DFT results

Crystal & Symmetry & Method & Result \\
\hline
Y2Se & Cmcm & r2SCAN+rVV10 & average Bader volume of Y 26.2 Å³; average Bader volume of Se 30.5 Å³ \\
Ba$_{3}$GeP$_{4}$ & Pnma & r2SCAN+SOC & r²SCAN bandgap including SOC 0.81 eV \\